## Al₃RhRu₂ [No. 123]
r2SCAN results
interband part of Im ε(ω) at a photon energy of 0.5 eV: 41
interband part of Im ε(ω) at a photon energy of 0.75 eV: 17
interband part of Im ε(ω) at a photon energy of 1 eV: 11
interband part of Im ε(ω) at a photon energy of 1.25 eV: 8.6
interband part of Im ε(ω) at a photon energy of 1.5 eV: 7.2
interband part of Im ε(ω) at a photon energy of 2 eV: 6.9

## Ga₂Au₂Mg₂Ba [No. 166]
r2SCAN results
interband part of Im ε(ω) at a photon energy of 0.5 eV: 55
interband part of Im ε(ω) at a photon energy of 0.75 eV: 34
interband part of Im ε(ω) at a photon energy of 1 eV: 22
interband part of Im ε(ω) at a photon energy of 1.25 eV: 18
interband part of Im ε(ω) at a photon energy of 1.5 eV: 12
interband part of Im ε(ω) at a photon energy of 2 eV: 12

## MgGa6Sn2 [C2/m]
r2SCAN results
interband part of Im ε(ω) at a photon energy of 0.5 eV: 240
interband part of Im ε(ω) at a photon energy of 0.75 eV: 140
interband part of Im ε(ω) at a photon energy of 1 eV: 86
interband part of Im ε(ω) at a photon energy of 1.25 eV: 59
interband part of Im ε(ω) at a photon energy of 1.5 eV: 48
interband part of Im ε(ω) at a photon energy of 2 eV: 23

## Bi₄SnBa₂ [No. 139]
r2SCAN+rVV10 results
interband part of Im ε(ω) at a photon energy of 3 eV: 6.1
interband part of Im ε(ω) at a photon energy of 5 eV: 4.6

## Cu₃La₂Si₃ [No. 38]
r2SCAN results
interband part of Im ε(ω) at a photon energy of 3 eV: 13
interband part of Im ε(ω) at a photon energy of 5 eV: 8.3

## Hf2Rh5GaB2 [P4/mbm]
r2SCAN results
interband part of Im ε(ω) at a photon energy of 3 eV: 15
interband part of Im ε(ω) at a photon energy of 5 eV: 13

## ScCoNiGa [F-43m]
r2SCAN results
interband part of Im ε(ω) at a photon energy of 0.5 eV: 17
interband part of Im ε(ω) at a photon energy of 0.75 eV: 29
interband part of Im ε(ω) at a photon energy of 1 eV: 29
interband part of Im ε(ω) at a photon energy of 1.25 eV: 33
interband part of Im ε(ω) at a photon energy of 1.5 eV: 23
interband part of Im ε(ω) at a photon energy of 2 eV: 18

## Ru₂CaGeP [No. 107]
r2SCAN results
interband part of Im ε(ω) at a photon energy of 3 eV: 10
interband part of Im ε(ω) at a photon energy of 5 eV: 8.3

## AuRhTi₂ [No. 123]
r2SCAN results
interband part of Im ε(ω) at a photon energy of 3 eV: 15
interband part of Im ε(ω) at a photon energy of 5 eV: 9.0

## La2TaPt4Ge3 [P-4m2]
r2SCAN results
interband part of Im ε(ω) at a photon energy of 0.5 eV: 45
interband part of Im ε(ω) at a photon energy of 0.75 eV: 22
interband part of Im ε(ω) at a photon energy of 1 eV: 17
interband part of Im ε(ω) at a photon energy of 1.25 eV: 16
interband part of Im ε(ω) at a photon energy of 1.5 eV: 18
interband part of Im ε(ω) at a photon energy of 2 eV: 16

## SnCo₂Sc [No. 225]
r2SCAN results
interband part of Im ε(ω) at a photon energy of 3 eV: 12
interband part of Im ε(ω) at a photon energy of 5 eV: 10

## Sr2MgZn4Si3 [P-4m2]
r2SCAN results
interband part of Im ε(ω) at a photon energy of 0.5 eV: 16
interband part of Im ε(ω) at a photon energy of 0.75 eV: 13
interband part of Im ε(ω) at a photon energy of 1 eV: 15
interband part of Im ε(ω) at a photon energy of 1.25 eV: 13
interband part of Im ε(ω) at a photon energy of 1.5 eV: 19
interband part of Im ε(ω) at a photon energy of 2 eV: 22

## Ga₃Au₂Ca₂ [No. 12]
r2SCAN results
interband part of Im ε(ω) at a photon energy of 3 eV: 7.3
interband part of Im ε(ω) at a photon energy of 5 eV: 5.4

## Zn₆Au₂Pt [No. 69]
r2SCAN results
interband part of Im ε(ω) at a photon energy of 0.5 eV: 104
interband part of Im ε(ω) at a photon energy of 0.75 eV: 58
interband part of Im ε(ω) at a photon energy of 1 eV: 29
interband part of Im ε(ω) at a photon energy of 1.25 eV: 24
interband part of Im ε(ω) at a photon energy of 1.5 eV: 22
interband part of Im ε(ω) at a photon energy of 2 eV: 14

## Hf2Ni2Rh4B [I4/mmm]
r2SCAN results
interband part of Im ε(ω) at a photon energy of 3 eV: 20
interband part of Im ε(ω) at a photon energy of 5 eV: 11

## MoV₃Zr₂ [No. 166]
r2SCAN results
interband part of Im ε(ω) at a photon energy of 3 eV: 20
interband part of Im ε(ω) at a photon energy of 5 eV: 11

## Cu₂TiHfSi₄ [No. 99]
r2SCAN results
interband part of Im ε(ω) at a photon energy of 3 eV: 17
interband part of Im ε(ω) at a photon energy of 5 eV: 13

## CuMg [No. 221]
r2SCAN results
interband part of Im ε(ω) at a photon energy of 3 eV: 4.3
interband part of Im ε(ω) at a photon energy of 5 eV: 3.2

## ZnRh₃La₂As₄ [No. 115]
r2SCAN results
interband part of Im ε(ω) at a photon energy of 3 eV: 13
interband part of Im ε(ω) at a photon energy of 5 eV: 9.0

## Sc5Pt6Sn [Immm]
r2SCAN results
interband part of Im ε(ω) at a photon energy of 3 eV: 7.0
interband part of Im ε(ω) at a photon energy of 5 eV: 14

## Al₂Pt₉Pd [No. 123]
r2SCAN results
interband part of Im ε(ω) at a photon energy of 3 eV: 12
interband part of Im ε(ω) at a photon energy of 5 eV: 5.4

## Zn₄AgNi [No. 12]
r2SCAN results
interband part of Im ε(ω) at a photon energy of 3 eV: 13
interband part of Im ε(ω) at a photon energy of 5 eV: 5.3

## Mo₃TaB₂C₂ [No. 38]
r2SCAN results
interband part of Im ε(ω) at a photon energy of 3 eV: 19
interband part of Im ε(ω) at a photon energy of 5 eV: 13

## Zn₃Y₃Si₂ [No. 63]
r2SCAN results
interband part of Im ε(ω) at a photon energy of 0.5 eV: 57
interband part of Im ε(ω) at a photon energy of 0.75 eV: 30
interband part of Im ε(ω) at a photon energy of 1 eV: 19
interband part of Im ε(ω) at a photon energy of 1.25 eV: 21
interband part of Im ε(ω) at a photon energy of 1.5 eV: 21
interband part of Im ε(ω) at a photon energy of 2 eV: 18